MoRu in R-3m, #166, (11-20) facet, 5.5 Å slab by PBE => density of states within about 0.2 eV of the Fermi energy 1.334 states/eV per atom
VTiC₂ in R-3m, #166, (10-10) facet, 3.5 Å slab by r2SCAN => density of states within about 0.2 eV of the Fermi energy 0.378 states/eV per atom
NiSeS in P2₁/c, #14, (001) facet, 8.6 Å slab by PBEsol => density of states within about 0.2 eV of the Fermi energy 0.632 states/eV per atom
Al₂Cu₂Pt, (001)-oriented slab, t_film ≈ 13 Å, surface ∥ parent {110}_tet by r2SCAN => density of states within about 0.2 eV of the Fermi energy 0.272 states/eV per atom
TiCrC2 in R-3m, (11-20) surface, 7.3 Å film by optB86b-vdW (remark: doubtful) => density of states within about 0.2 eV of the Fermi energy 0.579 states/eV per atom
NiSi₂ in Fm-3m, #225, (111) facet, 18.7 Å slab by PBEsol => density of states within about 0.2 eV of the Fermi energy 0.311 states/eV per atom
fluorite-type CoSi2 in Fm-3m, (110) surface, 11.3 Å film by PBE => density of states within about 0.2 eV of the Fermi energy 0.470 states/eV per atom
rhombohedral Bi in R-3m, #166, (10-11) facet, 7.6 Å slab by r2SCAN (remark: doubtful) => density of states within about 0.2 eV of the Fermi energy 0.156 states/eV per atom
HfGe2 in Cmcm, (001) surface, 5.6 Å film by r2SCAN => density of states within about 0.2 eV of the Fermi energy 0.442 states/eV per atom
Bi2Te3-type In₂Te₃ in R-3m, #166, two-dimensional (2D) nanosheet, layer count 2 by PBE+D3(BJ) => density of states within about 0.2 eV of the Fermi energy 0.341 states/eV per atom
SnInAg in Amm2, #38, (010) facet, 8.7 Å slab by r2SCAN (remark: doubtful) => density of states within about 0.2 eV of the Fermi energy 0.307 states/eV per atom
CuSbS₂ in Pmn2₁, #31 by PBEsol => density of states within about 0.2 eV of the Fermi energy 0.110 states/eV per atom
LaRhSi3 in I4mm, (100) surface, 12.7 Å film by rVV10 => density of states within about 0.2 eV of the Fermi energy 0.374 states/eV per atom
ω-Ti, (0001) facet, 12.1 Å slab by PBEsol => density of states within about 0.2 eV of the Fermi energy 0.966 states/eV per atom
Cu₂PBr in R3m, #160, (11-20) facet, 3.6 Å slab by PBE => density of states within about 0.2 eV of the Fermi energy 0.433 states/eV per atom
rock-salt TiN in Fm-3m, (001) surface, 16.8 Å film by r2SCAN => density of states within about 0.2 eV of the Fermi energy 0.401 states/eV per atom
CuSe₂ in Pa-3, #205, (001) facet, 6.0 Å slab by PBE => density of states within about 0.2 eV of the Fermi energy 0.824 states/eV per atom
NiCo₂Si₆ in P-3m1, #164, (11-20) facet, 3.8 Å slab by PBE => density of states within about 0.2 eV of the Fermi energy 0.480 states/eV per atom
Ta₃B₂, (100)-oriented slab, thickness ≈ 9 Å by r2SCAN => density of states within about 0.2 eV of the Fermi energy 0.478 states/eV per atom
IrScSi₃ in I4mm, #107, (100) facet, 6.1 Å slab by PW91 => density of states within about 0.2 eV of the Fermi energy 0.476 states/eV per atom
HfSi₂, (110)-oriented slab, about 11 Å thick, with niobium in place of the outermost hafnium by PBEsol => density of states within about 0.2 eV of the Fermi energy 0.450 states/eV per atom
SnTiSe₄ in C2/m, #12, two-dimensional (2D) nanosheet, layer count 2 by LDA => density of states within about 0.2 eV of the Fermi energy 0.240 states/eV per atom
Al3In in I4/mmm, (100) surface, 4.2 Å film by PBE => density of states within about 0.2 eV of the Fermi energy 0.608 states/eV per atom
Al₃Ti, (100)-oriented slab, about 10 Å thick, with cobalt in place of the outermost aluminum by PBE => density of states within about 0.2 eV of the Fermi energy 0.952 states/eV per atom, spin polarisation of the electronic states near the Fermi level -3.83 %, maximum local spin moment 0.352 Bohr magnetons
Zr3Cd in Pm-3m by LDA (VWN) => density of states within about 0.2 eV of the Fermi energy 0.914 states/eV per atom
GaAu, (001)-oriented slab, about 9 Å thick, with lanthanum in place of the outermost gallium by LDA (remark: doubtful) => density of states within about 0.2 eV of the Fermi energy 0.525 states/eV per atom
RuNi, (110) film, about 9 Å thick ({100} on the underlying cubic axes), with W for the outermost Ru by PBEsol => density of states within about 0.2 eV of the Fermi energy 1.320 states/eV per atom
WSiC₂ in P6₃mc, #186 by PBE => density of states within about 0.2 eV of the Fermi energy 0.359 states/eV per atom
LiAg2Ge in Fm-3m by rSCAN => density of states within about 0.2 eV of the Fermi energy 0.242 states/eV per atom, average Fermi velocity 10.58 10⁵ m/s
TiSi, (100)-oriented slab, thickness ≈ 10 Å by PBEsol => density of states within about 0.2 eV of the Fermi energy 0.561 states/eV per atom
FeCo in Cmmm, #65, (010) facet, 8.1 Å slab by PBE (remark: doubtful) => density of states within about 0.2 eV of the Fermi energy 0.887 states/eV per atom
rutile-type IrO₂, (100) facet, 17.9 Å slab by PBEsol => density of states within about 0.2 eV of the Fermi energy 0.657 states/eV per atom